Computed values

According to revPBE, trimanganese silicide (Mn3Si) (Fm-3m, #225) (remark: doubtful) has an average DOS within approximately ±0.2 eV of the Fermi level of 0.830 states/eV per atom, a mean Fermi speed of 1.906 10⁵ m/s, a near-E_F spin polarization of 80.38 % and a maximum local spin moment of 2.276 μ_B. As measured, Mn3Si (Fm-3m) has an ordered moment of 1.7 μB (DO3, for Mn, B site, neutron diffraction).

According to PBEsol, ZrN (P63/mmc) has an average DOS within approximately ±0.2 eV of the Fermi level of 0.372 states/eV per atom.

According to r2SCAN, NiCuAl2 (P4/mmm, #123) (+3.6% biaxial strain in the (001) plane) has an average DOS within approximately ±0.2 eV of the Fermi level of 0.241 states/eV per atom and a mean Fermi speed of 9.371 10⁵ m/s.

At the PBE level, NiAs-type AuSn (+2% biaxial strain in the (10-10) plane) shows an average DOS within approximately ±0.2 eV of the Fermi level of 0.334 states/eV per atom and a mean Fermi speed of 11.10 10⁵ m/s.

According to SCAN, a 2D slab of iron(II) selenide (FeSe) (remark: doubtful) has an average DOS within approximately ±0.2 eV of the Fermi level of 0.664 states/eV per atom.

At the r2SCAN level, ScGaAl2Sb4 (P4/mmm, #123) shows an average DOS within approximately ±0.2 eV of the Fermi level of 0.458 states/eV per atom, an arithmetic mean of the Voigt and Reuss shear moduli of 18.54 GPa, a modulus of elasticity (Hill average) of 50.59 GPa, an elastic constant C11 of 100.2 GPa, an elastic constant C12 of 69.10 GPa and an elastic constant C13 of 35.30 GPa.

At the PBEsol level, AuNi3In2 (P-6m2, #187) shows an average DOS within approximately ±0.2 eV of the Fermi level of 0.574 states/eV per atom.

At the PBEsol level, a 2D slab of SnSeTe (on the lattice of MoSeTe) shows an average DOS within approximately ±0.2 eV of the Fermi level of 0.364 states/eV per atom.